First-principles data

r2SCAN+rVV10 predicts that bis(ethylcyclopentadienyl)ruthenium adsorbed on a full inhibitor layer of aniline (bound by aniline + OH* → C6H6N* + H2O; 4.9 per nm²), less one molecule per cell, on (0001) facet of wurtzite-type ZnO bearing 5.6 bridging hydroxyl (OH) groups per square nanometer (1.44 nm² periodic slab model) (remark: the polar slab has an unscreened field) has a d_min(H_molecule–C_inhibitor) of 2.55 Å, a vertical position of the precursor's Ru atom relative to the topmost non-hydrogen atom of the unperturbed layer, positive above of 2.0 Å and a q_Bader of the adsorbed molecule of -0.01 e.